First-principles data

HSE12 gives Sc₃VRu₄ (space group P4/mmm, tetragonal) a DOS near E_F (about ±0.2 eV) of 0.296 states/eV per atom.

AM05 gives AuFeI4 (space group I-4) (remark: not the ground state) a DOS near E_F (about ±0.2 eV) of 0.338 states/eV per atom, a spin polarisation in the vicinity of the Fermi level of -16.30 %, a Hill-averaged shear modulus G_H of 4.46 GPa, an isotropic Young's modulus in the Voigt–Reuss–Hill (VRH) scheme of 11.64 GPa, a C11 of 14.29 GPa and a C12 of 5.47 GPa.

PBEsol+SOC gives Fe2CoPtNi2 (space group P4mm) (-2.4% biaxial strain in the (110) plane, other dimensions held) a DOS near E_F (about ±0.2 eV) of 0.989 states/eV per atom, a maximum site-projected spin moment of 2.634 Bohr magnetons and a maximum absolute m_orb over all atomic sites of 0.065 Bohr magnetons.

PBEsol predicts that NiAuSn₂ (space group P-3m1, trigonal) has a DOS near E_F (about ±0.2 eV) of 0.441 states/eV per atom and a mean Fermi velocity ⟨v_F⟩ of 7.489 10⁵ m/s.

r²SCAN predicts that TaRh2 (space group Cmmm) has a DOS near E_F (about ±0.2 eV) of 0.450 states/eV per atom.

HSE06 predicts that ScSnTe (space group P4/nmm, tetragonal) (P = 1 GPa) has a DOS near E_F (about ±0.2 eV) of 0.351 states/eV per atom.

r²SCAN predicts that MoSi2-type Au2Al (space group I4/mmm) (-1% biaxial strain in the (001) plane) has a DOS near E_F (about ±0.2 eV) of 0.218 states/eV per atom, a mean Fermi velocity ⟨v_F⟩ of 12.38 10⁵ m/s, a strain energy E_s of 1.635 meV atom⁻¹ and an average in-plane normal stress (+ tensile, − compressive) of -1.549 GPa.

HSE06 gives Cr₄Zn (space group I4/m, tetragonal) a DOS near E_F (about ±0.2 eV) of 0.449 states/eV per atom, a C11 of 274.0 GPa, a C12 of 268.4 GPa, a C13 of 154.4 GPa, a C33 of 400.7 GPa and a C44 of 72.07 GPa.

r²SCAN predicts that Ni₃Sb (space group Pm-3m, cubic) has a DOS near E_F (about ±0.2 eV) of 0.864 states/eV per atom and a mean Fermi velocity ⟨v_F⟩ of 2.832 10⁵ m/s.

HSE06 predicts that Ti₃Ga₅ (space group Pmmm, orthorhombic) has a DOS near E_F (about ±0.2 eV) of 0.387 states/eV per atom, a Hill-averaged shear modulus G_H of 80.12 GPa, an isotropic Young's modulus in the Voigt–Reuss–Hill (VRH) scheme of 196.4 GPa, a VRH Poisson's ratio of 0.225, a polycrystalline longitudinal sound velocity of 5.857 km/s and a polycrystalline transverse sound velocity of 3.487 km/s.

PBEsol predicts that YCo3B2 (space group P6/mmm) has a DOS near E_F (about ±0.2 eV) of 0.534 states/eV per atom.

PBEsol gives yttrium monosilicide (space group Cmcm, orthorhombic) (same cell size and shape as YGa) a DOS near E_F (about ±0.2 eV) of 0.602 states/eV per atom and a mean Fermi velocity ⟨v_F⟩ of 4.030 10⁵ m/s.